Compound, Method, Remark, Energy of the substitutional Si above the most stable state of Si there [eV], Energy of the pair of substitutional Si and a vacancy on Rh sites above the most stable state of Si there [eV], Energy of the Si interstitial or interstitialcy above the most stable state of Si there [eV]
Si transport along the Σ11 (113)/[1-10] symmetric tilt grain boundary in face-centred cubic Rh, DFT (PBEsol), the same calculation in r2SCAN missed its lab check, 0.00, 1.59, 1.23